ωB97X-D3(BJ) gives gaseous PbCl3⁺ (singlet, cation of: lead trichloride) a distance between the central Pb atom and a coordinating Cl atom of 2.296 Å and a ∠Cl–Pb–Cl of 120 degrees.